Computed values

skippenite (Bi2Se2Te) (space group R-3m, rhombohedral), biaxial ε∥ = +4.5%, (11-20) plane; rev-vdW-DF2 (remark: doubtful); hole effective mass (harmonic mean over directions) 0.304 m0
PtPbH6 (space group R-3m); PET-OMat-S (machine-learned potential); volume per atom 10.5 Å^3/atom
HfZrTiSiS8 (space group I-4); GGA-PBEsol; volumetric mass density 4.442 g/cm³; average nearest-neighbor distance 2.298 angstrom; unit-cell edge length a 5.937 angstrom; lattice constant c 12.77 angstrom; first-shell ⟨d⟩ at the S site 2.409 angstrom
Al4Pt5Mg (space group P4/mmm, tetragonal); SevenNet-0 (machine-learned potential); lowest ω_opt(Γ) (< 0 if imaginary) 25.56 cm^-1
HgCd5S3Te3 (space group Cm, monoclinic), biaxial ε∥ = +1.6%, (001) plane; LAK; hole effective mass (harmonic mean over directions) 0.283 m0
PdPtSi2 (space group Pmc21, orthorhombic); LAK; computed band-gap energy 0.00 eV
C3H9ClSi (space group P21/m, monoclinic), +3% biaxial strain in (100), no Poisson relaxation; HSE12s; computed min. direct gap 7.211 eV
δ-Sb2Te, [11-20]–[1-100] shear strain: +1.5%; r2SCAN-L; DOS near EF (about ±0.2 eV) 0.072 states/eV per atom
Ba2Sc2O5 (space group C2/m); MACE-MPA-0 (machine-learned potential); formation energy per atom -3.23 eV per atom
YLuN2 (space group P-3m1), -1.2% biaxial strain in the (0001) plane; SCAN0; computed min. direct gap 2.460 eV
K2SBr3Cl3 (space group Fmm2, orthorhombic); DFT-LDA; volume per atom 25.1 Å^3/atom
Ga3Co4W (space group P4/mmm, tetragonal); PET-OMat-S (machine-learned potential); Hill shear modulus 88.72 GPa; Young's modulus (Voigt–Reuss–Hill average) 231.2 GPa; elastic tensor component C11 304.1 GPa; elastic tensor component C12 132.2 GPa; elastic tensor component C13 162.6 GPa; elastic tensor component C33 239.1 GPa
Ag3Ta5 (space group C2/m, monoclinic), biaxial ε∥ = +0.8%, (010) plane; r²SCAN; volume per atom 17.9 Å^3/atom
Al4Ga2AsSb5 (space group P3m1, trigonal); DFT-LDA; formation energy per atom -0.18 eV per atom
Nb3MoRu2 (space group P4/mmm), -1.5% uniaxial strain along [001]; r²SCAN; reflectance at 589 nm 64.17 %; refractive index at 589 nm 4.438; optical constant k at λ = 589 nm 4.469; refractive index at 193 nm 1.009; optical constant k at λ = 193 nm 3.157
tungsten phosphide (WP) (space group P63/mmc, hexagonal); r²SCAN; DOS near EF (about ±0.2 eV) 0.902 states/eV per atom; mean magnitude of the group velocity on the Fermi surface 4.396 10⁵ m/s; total energy with respect to the Pnma structure 653.7 meV atom⁻¹
L21 InAg2Gd; HSE; magnetization M 1.81 μB per atom
ZnHg3S2Se2 (space group Cmm2, orthorhombic), -2% uniaxial strain parallel to [100]; Stillinger-Weber (force field); energy relative to the unstrained structure 1.919 meV atom⁻¹; uniaxial tensile stress (negative in compression) -1.137 GPa
Ta3Nb2CrC6 (space group P3m1); GGA-PBEsol; formation energy per atom -0.52 eV per atom
Ni2TiPdGe2 (space group P-6m2, hexagonal); PET-OMat-S (machine-learned potential); volume per atom 14.1 Å^3/atom
Cu5AgNi2 (space group Pmm2, orthorhombic), -2% uniaxial strain parallel to [100]; HSE; DOS near EF (about ±0.2 eV) 0.311 states/eV per atom; energy relative to the unstrained structure 2.104 meV atom⁻¹; uniaxial tensile stress (negative in compression) -2.417 GPa
NaGeP (space group R3m, rhombohedral); r²SCAN; hole effective mass (harmonic mean over directions) 0.449 m0
AlGeSb (space group P-3m1, trigonal); r2SCAN+rVV10; DOS near EF (about ±0.2 eV) 0.061 states/eV per atom
RhLuNaSb (space group P4222, tetragonal); GGA-PBEsol; DOS near EF (about ±0.4 eV) 0.401 states/eV per atom; maximum phonon frequency at Γ (simulation cell) 256.6 cm^-1; energy difference ΔE with respect to the F-43m ordered configuration 168.4 meV atom⁻¹